Simulation summary

formula & symmetry & system & method & conduction-band effective mass [m0] \\
\hline
Janus SnSSe & P3m1 & 2D slab, 1 ML & PBEsol+D3(BJ) & 0.32 \\
Mg$_6$As$_3$P & R$\bar{3}$m & - & PBE & 0.10 \\
SrHfTaNbO$_8$ & Cm & - & PBEsol & 1.34 \\
BaTeO$_4$ & I4$_1$/a & - & TPSS & 0.52 \\